With DD-RSH-CAM, we obtain for Bi incorporated on the Hf sublattice (Bi_Hf) in HfO4Zr [Cmmm, No. 65] (remark: spin-orbit coupling matters here, and is left out; this method missed its lab check) a trap level Et − Ev (−1/+1) of 2.82 eV and a trap depth Ec − Et (−1/+1) of 3.63 eV. Calculations on the gas-phase dissociative ionization e⁻ + CF2I2 → CF2I + I⁺ + 2 e⁻ with B2GP-PLYP-D3(BJ)//ωB97X-D3(BJ) (remark: this method's mean absolute error is over its lab check's limit) yield a thermochemical threshold at 0 K of 12.23 eV. With ωB97M-V/C-PCM//B3LYP-D4, we obtain for the aqueous reaction SiF3(SiH3) + H2O2 → SiF3(OSiH3) + H2O (undissociated molecules at 1 mol/L in pure water, no explicit solvent) (remark: checked against only a few measurements) a ΔrG(25 °C) of -536.7 kJ/mol. Calculations on the reaction Hf(NEtMe)4 → Hf(NEtMe)3* + NEtMe* (Hf(NEtMe)4 = tetrakis(ethylmethylamido)hafnium) on amorphous Ta2O5 with 4.7 OH per 100 Å² of surface (cell footprint 1.27 nm², gas pressure set to 10 Pa) with transition-state theory on rev-vdW-DF2//r2SCAN+rVV10 (remark: this method missed its lab check on sticking probabilities; crowded by its periodic images; one patch of a glass that a learned potential made; other bonds change too; the product can fall back, so it assumes a further step that takes 1 s; the slab has a lower form; with estimated vibrations) yield a log10(r_net / s⁻¹) per site at 150 °C, competing reactions neglected of -2.3, a log10(r_net / s⁻¹) per site at 250 °C, competing reactions neglected of -4.6, a log10(r_net / s⁻¹) per site at 350 °C, competing reactions neglected of -6.8 and a log10(r_net / s⁻¹) per site at 450 °C, competing reactions neglected of -8.4. Calculations on an isolated P⁰–Hf⁰ atom pair (lowest electronic state found, positive when Hf carries the partial positive charge) with scalar-relativistic r2SCAN yield a μ(R = 0.25 Å) of 3.21 D, a μ(R = 0.3 Å) of 2.08 D, a μ(R = 0.35 Å) of 0.82 D, a μ(R = 0.4 Å) of 2.31 D, a μ(R = 0.45 Å) of 0.30 D and a μ(R = 0.5 Å) of 2.69 D. With unimolecular rate theory on ωB97M(2)//PBE0-D3(BJ), we obtain for gaseous SiBr3I (10 Pa in 100 Pa N2) (remark: the same calculation in ωB97M-V missed its lab check on main-group rates) a log10(k_max / s⁻¹) for total one-step unimolecular decomposition at 100 °C, with k_max an upper bound of -24.1, a log10(k_max / s⁻¹) for total one-step unimolecular decomposition at 200 °C, with k_max an upper bound of -15.9, a log10(k_max / s⁻¹) for total one-step unimolecular decomposition at 300 °C, with k_max an upper bound of -10.8, a log10(k_max / s⁻¹) for total one-step unimolecular decomposition at 400 °C, with k_max an upper bound of -7.3 and a temperature at which the upper bound on the total single-step unimolecular decomposition rate constant reaches 0.01 s⁻¹ of 660 °C. Calculations on Al-doped polar orthorhombic HfO2 (Pca2₁) with Al on 6.25% of cation sites and charge-compensating vacancies on 1.56% of O sites (biaxially strained (-1%) (111) film, single Hf30Al2O63 SQS, coherent polarization reversal by exchange of the polar and nonpolar spacer layers) with HSE06 on r2SCAN+rVV10 geometries (remark: not checked against measurements; may be too low, as this method's own top may lie elsewhere; another path to the same state is lower) yield a barrier height for polarization switching of 30.2 meV per formula unit. With GGA-PBEsol, we obtain for polar orthorhombic (Pca21) ZrO2 with Bi on 18.8% of the cation sites and compensating vacancies on 4.69% of the O sites (stress-free, one quasi-random Zr26Bi6O61 cell, single domain, axis 1 the long one and 3 along the polarization as counted from fluorite) (remark: not checked against measurements; a more distorted form of the stress-free polar phase is lower) an effective d33,f of a film clamped by its substrate, along c of -4.33 pm/V. With rev-vdW-DF2, we obtain for atomic F coadsorbed with 9.8 preadsorbed O atoms per nm² on Ru(0001) (slab area 1.02 × 10⁻¹⁴ cm² per cell) a shortest interfacial F–Ru bond, adsorbate F to surface Ru of 1.92 Å. With rev-vdW-DF2//r2SCAN+rVV10, we obtain for the ligand transfer O* + Hhfac → O-H* + hfac*, which hands hfac to a top Hf atom (originally bonded to 5 O) on bare amorphous HfO2 (1.19 nm² cell) (remark: not checked against measurements; one patch of a glass that a learned potential made) an adsorption energy of the unreacted molecule (negative = exothermic) of -1.36 eV and a product energy with respect to the separated reactants of -2.75 eV. With rev-vdW-DF2//r2SCAN+rVV10, we obtain for Mo(CO)6 adsorbed on a full inhibitor layer of benzenethiol (bound by PhSH → C6H5* + S* + ½ H2; 2.0 per nm²), less one molecule per cell, on W(110) (clean surface) (1.48 nm² of surface per supercell) (remark: not checked against measurements) an adsorption energy for molecular (undissociated) adsorption, negative if favourable of -0.49 eV. Calculations on one He atom in a-GeS2 (in the limiting constriction of one cell, whose centre lies 2.38 Å from the nearest atom of the undistorted network, shortest contact 2.63 Å for He···S) with r2SCAN+rVV10 (remark: a learned potential made the glass; a lower path may be missing) yield a hop distance over the barrier of 6.4 Å, a max net atomic shift over the hop (glass atoms only) of 0.1 Å, a single-hop migration barrier from the shallower site (coarser settings) of 0.19 eV and a saddle-point energy of that single hop relative to its lower-energy endpoint (lower-precision settings) of 0.20 eV. With LAK on r2SCAN geometries, we obtain for an O atom (bonded to 1 In and 2 Ga; 3.09 Å from the defect) at an O vacancy (charge +2; the missing O was bonded to 1 In and 2 Ga; nearest metals Ga at 2.6 Å, In at 2.7 Å, Ga at 3.1 Å, Ga at 3.3 Å and Zn at 3.4 Å) in amorphous 1:4:1 indium-gallium-zinc oxide (remark: such values missed their lab check; a learned potential made the glass; includes a lasting rearrangement of the glass) a ¹⁷O quadrupolar coupling constant C_Q of 5.78 MHz. With rev-vdW-DF2//r2SCAN+rVV10, we obtain for the reaction C4H9S* + H* → BuSH at a full inhibitor layer of butanethiol (bound by BuSH + OH* → C4H9S* + H2O; 2.7 per nm²) on amorphous TiO2 with 4.1 OH per 100 Å² of surface (1.46 nm² of surface per supercell) (remark: r2SCAN+rVV10 missed its lab check on layers' densities and losses; one patch of a glass that a learned potential made; the reference surface relaxed to a lower form) a ΔE_rxn to the adsorbed products of -0.31 eV, a ΔE_rxn (separated products) of 0.59 eV and a by-product desorption energy of 0.90 eV. With CCSD(T) with measured sublimation enthalpies, we obtain for the reaction Ir(cod)Cp(g) + 13 HCOOH(g) → Ir(s) + 26 CO(g) + 43/2 H2(g) (cod: 1,5-cyclooctadiene) a heat of reaction at 298 K (ΔH) of 18.53 eV. With GGA-PBEsol, we obtain for interstitial O in AlSb [F-43m] (charge -2) an O–Sb distance (4th to 6th nearest Sb atoms) of 3.39 Å and a radial spring constant between oxygen and the 4th to 6th closest antimony atoms of 0.9 eV/Å².